Simulation summary

With DFT-PBE, we obtain for a neutral P vacancy in Zr6P2O [C2/m] (27-atom cell, from the pure elements) (remark: doubtful: it includes the strain energy of another functional's geometry) a defect formation enthalpy ΔH_f of 4.48 eV.